DFT results

With transition-state theory on rev-vdW-DF2//r²SCAN+rVV10, we obtain for H2 adsorbed on a full inhibitor layer of aniline (bound by aniline + OH* → C6H6N* + H2O; 2.3 per nm²) on hydroxylated monoclinic ZrO2(-111), with 4.5 bridging OH per nm² (1.33 nm² cell) (remark: r2SCAN+rVV10 missed its lab check on layers' densities and losses) a log10 of the rate constant of molecular desorption in s⁻¹ (350 °C) of 13.1 and a log10 of the rate constant of molecular desorption in s⁻¹ (450 °C) of 13.0.
Calculations on (1-ethyl-1,4-cyclohexadiene)(ethylbenzene)ruthenium adsorbed on a full inhibitor layer of acetylacetone (enol) (bound by Hacac + NH2* → C5H7O2* + NH3; 3.4 per nm²), less one molecule per cell, on amorphous Si3N4 surface with 4.3 NH2 nm⁻² and 4.3 NH nm⁻² (1.16 nm² surface unit cell) with transition-state theory on rev-vdW-DF2//r²SCAN+rVV10 (remark: not checked against measurements; one patch of a glass that a learned potential made; the slab has a lower form; with estimated vibrations) yield a log10 of the rate constant of molecular desorption in s⁻¹ (150 °C) of 11.8.
Calculations on tricarbonyl(2,3-dimethylbutadiene)ruthenium adsorbed on a full inhibitor layer of butanal (bound by butanal → C4H7O* + ½ H2; 5.6 per nm²) on bare TiN(100) (1.78 nm² cell) with transition-state theory on optB88-vdW//r²SCAN+rVV10 (remark: not checked against measurements; with estimated vibrations) yield a log10 of the rate constant of molecular desorption in s⁻¹ (150 °C) of 9.4, a log10 of the rate constant of molecular desorption in s⁻¹ (250 °C) of 11.1 and a log10 of the rate constant of molecular desorption in s⁻¹ (350 °C) of 12.3.
With transition-state theory on optB88-vdW//r²SCAN+rVV10, we obtain for H2 adsorbed on a full inhibitor layer of acetic acid (bound by AcOH + OH* → C2H3O2* + H2O; 5.4 per nm²) on OH-terminated amorphous Al2O3 (7.2 OH nm⁻²) (1.11 nm² surface unit cell) (remark: r2SCAN+rVV10 missed its lab check on layers' densities and losses; one patch of a glass that a learned potential made; the reference surface relaxed to a lower form; the slab has a lower form) a log10 of the rate constant of molecular desorption in s⁻¹ (150 °C) of 12.6, a log10 of the rate constant of molecular desorption in s⁻¹ (250 °C) of 12.7, a log10 of the rate constant of molecular desorption in s⁻¹ (350 °C) of 12.8 and a log10 of the rate constant of molecular desorption in s⁻¹ (450 °C) of 12.8.
Calculations on MoO2Cl2 adsorbed on a full inhibitor layer of ethanol (bound by EtOH → C2H5O* + H*; 5.1 per nm²) on bare TiSi2(001) in the C54 phase (1.57 nm² surface unit cell) with transition-state theory on r²SCAN+rVV10 (remark: not checked against measurements; it binds more strongly between the inhibitors; rates may be too high at low temperature; the slab has a lower form; with estimated vibrations) yield a log10 of the rate constant of molecular desorption in s⁻¹ (250 °C) of 12.4.
With transition-state theory on r²SCAN+rVV10, we obtain for bis(tert-butylimido)bis(dimethylamido)molybdenum adsorbed on a full inhibitor layer of butanal (bound by butanal → C4H7O* + ½ H2; 5.9 per nm²), less one molecule per cell, on clean molybdenum (110) surface (1.54 nm² surface unit cell) (remark: not checked against measurements; with estimated vibrations) a log10 of the rate constant of molecular desorption in s⁻¹ (150 °C) of 12.3.
With transition-state theory on rev-vdW-DF2//r²SCAN+rVV10, we obtain for H2 adsorbed on a full inhibitor layer of ethanol (bound by EtOH + OH* → C2H5O* + H2O; 5.6 per nm²) on Cu2O(100) slab with 5.6 bridge-bonded OH per nm² (native Cu oxide model) (1.43 nm² surface unit cell) (remark: r2SCAN+rVV10 missed its lab check on layers' densities and losses) a log10 of the rate constant of molecular desorption in s⁻¹ (150 °C) of 12.1, a log10 of the rate constant of molecular desorption in s⁻¹ (250 °C) of 12.0, a log10 of the rate constant of molecular desorption in s⁻¹ (350 °C) of 11.9 and a log10 of the rate constant of molecular desorption in s⁻¹ (450 °C) of 11.9.
Calculations on pentakis(dimethylamido)tantalum adsorbed on a full inhibitor layer of (dimethylamino)trimethylsilane (bound by SiMe3(NMe2) + H* → SiC3H9* + C2H7N; 2.8 per nm²) on OH-terminated amorphous SiO2 (4.1 OH nm⁻²) (1.45 nm² surface unit cell) with transition-state theory on optB88-vdW//r²SCAN+rVV10 (remark: not checked against measurements; one patch of a glass that a learned potential made; the slab has a lower form; with estimated vibrations) yield a log10 of the rate constant of molecular desorption in s⁻¹ (150 °C) of 9.8, a log10 of the rate constant of molecular desorption in s⁻¹ (250 °C) of 11.7 and a log10 of the rate constant of molecular desorption in s⁻¹ (350 °C) of 12.9.
Calculations on (cyclopentadienyl)tris(dimethylamido)hafnium adsorbed on a full inhibitor layer of butylamine (bound by BuNH2 → C4H10N* + ½ H2; 6.1 per nm²), less one molecule per cell, on clean tungsten (110) surface (1.48 nm² surface unit cell) with transition-state theory on optB88-vdW//r²SCAN+rVV10 (remark: not checked against measurements; with estimated vibrations) yield a log10 of the rate constant of molecular desorption in s⁻¹ (150 °C) of 9.1, a log10 of the rate constant of molecular desorption in s⁻¹ (250 °C) of 11.0 and a log10 of the rate constant of molecular desorption in s⁻¹ (350 °C) of 12.3.
With transition-state theory on rev-vdW-DF2//r²SCAN+rVV10, we obtain for a full inhibitor layer of trimethylamine (bound by NMe3 → NMe3*) on OH-terminated amorphous HfO2 (6.7 OH nm⁻²) (supercell area 1.19 nm², surface density 1.7 molecules per nm²) (remark: r2SCAN+rVV10 missed its lab check on layers' densities and losses; one more molecule would fit; one patch of a glass that a learned potential made; this layer may not form) a log10 of the rate constant of molecular desorption in s⁻¹ (150 °C) of 12.3.
Calculations on a full inhibitor layer of C6H6 (bound by C6H6 → C6H6*) on clean ruthenium (0001) surface (supercell area 1.57 nm², surface density 2.5 molecules per nm²) with transition-state theory on rev-vdW-DF2//r²SCAN+rVV10 (remark: r2SCAN+rVV10 missed its lab check on layers' densities and losses) yield a log10 of the rate constant of molecular desorption in s⁻¹ (150 °C) of -2.5, a log10 of the rate constant of molecular desorption in s⁻¹ (250 °C) of 1.2, a log10 of the rate constant of molecular desorption in s⁻¹ (350 °C) of 3.7 and a log10 of the rate constant of molecular desorption in s⁻¹ (450 °C) of 5.5.
With transition-state theory on optB88-vdW//r²SCAN+rVV10, we obtain for tricarbonyl(2,3-dimethylbutadiene)ruthenium adsorbed on Si(100)-(2×1) with H-Si-Si-H surface dimers (one H per dimer atom) (1.18 nm² surface unit cell) (remark: not checked against measurements) a log10 of the rate constant of molecular desorption in s⁻¹ (150 °C) of 10.4, a log10 of the rate constant of molecular desorption in s⁻¹ (250 °C) of 11.9 and a log10 of the rate constant of molecular desorption in s⁻¹ (350 °C) of 12.8.
With transition-state theory on optB88-vdW//r²SCAN+rVV10, we obtain for MoCl5 adsorbed on a full inhibitor layer of ethanol (bound by EtOH + OH* → C2H5O* + H2O; 4.7 per nm²) on amorphous Ta2O5 with 4.7 OH per nm² (1.27 nm² cell) (remark: not checked against measurements; it binds more strongly between the inhibitors; one patch of a glass that a learned potential made; rates may be too high at low temperature; the slab has a lower form; with estimated vibrations) a log10 of the rate constant of molecular desorption in s⁻¹ (250 °C) of 11.2, a log10 of the rate constant of molecular desorption in s⁻¹ (400 °C) of 12.4 and a log10 of the rate constant of molecular desorption in s⁻¹ (550 °C) of 13.2.
Calculations on H2 adsorbed on clean platinum (111) surface (1.07 nm² surface unit cell) with transition-state theory on rev-vdW-DF2//r²SCAN+rVV10 (remark: this method missed its lab check on desorption; its electronic state is in doubt) yield a log10 of the rate constant of molecular desorption in s⁻¹ (150 °C) of 11.4, a log10 of the rate constant of molecular desorption in s⁻¹ (250 °C) of 11.4, a log10 of the rate constant of molecular desorption in s⁻¹ (350 °C) of 11.3 and a log10 of the rate constant of molecular desorption in s⁻¹ (450 °C) of 11.2.
With transition-state theory on optB88-vdW//r²SCAN+rVV10, we obtain for tetrakis(dimethylamido)hafnium adsorbed on a full inhibitor layer of butylamine (bound by BuNH2 → C4H10N* + ½ H2; 6.1 per nm²) on clean copper (111) surface (1.48 nm² surface unit cell) (remark: not checked against measurements; with estimated vibrations) a log10 of the rate constant of molecular desorption in s⁻¹ (150 °C) of 12.6.
With transition-state theory on HSE06-D3(BJ)//r²SCAN+rVV10, we obtain for acetylacetone (enol) adsorbed on amorphous MoO3 with 4.1 OH per nm² (a model of molybdenum's native oxide) (1.46 nm² cell) (remark: not checked against measurements; a structure isn't fully relaxed; one patch of a glass that a learned potential made) a log10 of the rate constant of molecular desorption in s⁻¹ (150 °C) of 12.1.
Calculations on AsH3 adsorbed on a-Si2N2O with NH2, OH and NH surface densities of 1.7, 3.4 and 3.4 nm⁻² (1.18 nm² surface unit cell) with transition-state theory on rev-vdW-DF2//r²SCAN+rVV10 (remark: not checked against measurements; one patch of a glass that a learned potential made; the slab has a lower form) yield a log10 of the rate constant of molecular desorption in s⁻¹ (150 °C) of 12.9.
With transition-state theory on rev-vdW-DF2//r²SCAN+rVV10, we obtain for H2 adsorbed on θ-TaN(0001), with a full layer of NH in the places of the next N (0.89 nm² surface unit cell) (remark: not checked against measurements; its electronic state is in doubt) a log10 of the rate constant of molecular desorption in s⁻¹ (350 °C) of 13.0 and a log10 of the rate constant of molecular desorption in s⁻¹ (450 °C) of 12.9.